Computed values

crystal; symmetry; functional; volume-specific absorption cross-section σ_abs/V of a small sphere in H₂O (400–700 nm) [μm²/μm³]; volume-specific absorption cross-section σ_abs/V of a small sphere in H₂O (700–1350 nm) [μm²/μm³]
PtAgAu₄; Cmc2₁; DFT-r2SCAN; 23; 4.3
Nb₂Se₃; P2₁/m; DFT-r2SCAN; 11; 6.0
BaAu₂Ga₃; P6/mmm; DFT-r2SCAN; 18; 3.7
Y₂MgRh₄Ge₃; P4̄m2; DFT-r2SCAN; 19; 6.0
SrNbTeO₆; P3̄1c; DFT-r2SCAN; 12; 1.4
Ca₂RuSn₂; C2/m; DFT-r2SCAN; 20; 6.7
SnNb₃S₆; P6₃22; DFT-r2SCAN; 8.3; 1.4
Ba2Pt2In3Sn; Cm; DFT-r2SCAN; 21; 6.9
BaRhSn₂; Cmcm; DFT-r2SCAN; 19; 9.8
Mg₂Zr₂Rh₃; R3̄m; DFT-r2SCAN; 17; 6.7
Sc₃IrZn; Cmcm; DFT-r2SCAN; 21; 5.8
Ba₂Pt₃AuSn₄; P4̄m2; DFT-r2SCAN; 29; 5.4
germanium telluride; R3̄m; r²SCAN+rVV10; 6.2; 2.1
BaAg2BiAs; P4/nmm; r²SCAN+rVV10; 13; 11
Sc₂SeBr₂; R3̄m; r²SCAN+rVV10; 31; 17
yttrium tetraboride; P4/mbm; DFT-r2SCAN; 20; 8.9
Ta₂Ir₂In; P4/mbm; DFT-r2SCAN; 9.6; 3.8
TaTe₅; Cmcm; r²SCAN+rVV10; 15; 5.9
Zr₃RhGa₃Ge₂; P6̄2m; DFT-r2SCAN; 10; 4.5
Y4Pd3Au; Pmm2; DFT-r2SCAN; 25; 6.9
Y₄SnPS₂; P2/m; DFT-r2SCAN; 16; 10
Ba2Ag5GaAl4; Amm2; DFT-r2SCAN; 15; 5.1
BaPtSb; P6₃/mmc; r²SCAN+rVV10; 30; 4.8
SrMgCuZn2; Imm2; DFT-r2SCAN; 29; 2.8